Q: What does PBEsol ΔSCF on r2SCAN+rVV10 geometries give for a C atom (in C6H15O3Si; bonded to 3 H and C; one of 3 alike) of the adsorbed product of the step O-H* + Si(OEt)4 → O-Si(OEt)3* + EtOH on α-cristobalite SiO2(101) with 4.9 single silanols per nm² (coverage 0.61 per nm²) (remark: not checked against measurements; the product may have lower forms)?
A: The core-level C 1s binding-energy shift (relative to C bonded to 3 H and C in gaseous Si(OEt)4) is -0.14 eV.